r2SCAN+rVV10 gives B1 Ba1 Bi1 S4 (201) (C2/m) a surface energy of 0.37 J/m².
r2SCAN gives cubic AlV2O4 (001) a surface energy of 1.96 J/m².
r2SCAN+rVV10 predicts that orthorhombic CaNbO3 (121) has a surface energy of 1.63 J/m².
r2SCAN predicts that Sn1 Ta8 (10-11) (R-3) has a surface energy of 2.29 J/m².
r2SCAN predicts that o-Ni4B3 (101) (no spin) has a surface energy of 2.33 J/m².
r2SCAN+rVV10 predicts that wurtzite zinc telluride (11-20) has a surface energy of 0.40 J/m². In the lab, ZnTe (F-43m) shows a surface energy of 0.56 J/m² ((110) face, fracture energy, fracture experiments).
r2SCAN gives ordered BeGe0.5Si0.5P2 (100) (I-4) a surface energy of 1.24 J/m².
r2SCAN+rVV10 predicts that As1 N9 (010) (P21/c) has a surface energy of 0.18 J/m².
r2SCAN+rVV10 predicts that the (102) surface of HgGeSb2 (I-42d) has a surface energy of 0.52 J/m².
r2SCAN gives ordered ZnTe0.5Se0.5 (110) (I-42d) a surface energy of 0.35 J/m².
r2SCAN gives chromium arsenide (20-23) (P63/mmc) a surface energy of 1.32 J/m².
r2SCAN+D4 gives the (01-1) surface of VS2I2 (P-1) a surface energy of 0.20 J/m².
r2SCAN predicts that Al2 Ir3 Ti3 (110) (P4/mmm) has a surface energy of 2.08 J/m².
r2SCAN predicts that As1 Ru1 Se1 (001) (P21/c) has a surface energy of 1.09 J/m².
r2SCAN+rVV10 gives dibarium diphosphate (101) (Pnma) a surface energy of 0.86 J/m².
r2SCAN+rVV10 predicts that the (11-23) surface of ScAuGe (P63mc) has a surface energy of 1.58 J/m².
r2SCAN predicts that Au1 Nb6 Rh1 (221) (Pm-3) has a surface energy of 2.54 J/m².
r2SCAN gives ordered Cd0.2Zn0.8S (120) (I-4) a surface energy of 0.52 J/m².
r2SCAN+rVV10 predicts that Bi1 Ga1 Sn2 (10-11) (R3m) has a surface energy of 0.75 J/m².
r2SCAN predicts that Be1 Mg1 P4 Sn2 (116) (I-4) (remark: may be polar) has a surface energy of 0.93 J/m².
r2SCAN gives O32 W1 Y15 (110) (Cm) (remark: may be polar) a surface energy of 0.94 J/m².
PBEsol gives La3 Pd4 (4-3-11) (R-3) a surface energy of 1.01 J/m².
r2SCAN+rVV10 predicts that In31 Ir1 Se32 Te16 (11-1) (Cm) has a surface energy of 0.42 J/m².
r2SCAN gives the (100) surface of Ag3InF6 (P21/c) a surface energy of 0.39 J/m².